Simulation summary

[WC] trigonal KLi2LaBi2 in P-3m1, no. 164: hole mass (harmonic mean over directions) = 0.448 m_e
[PBEsol+DMFT] tetragonal Fe6InGe in P4/mmm, no. 123: largest lasting moment of a d shell in the paramagnet = 2.094 μB, largest instantaneous moment of a d shell = 2.478 μB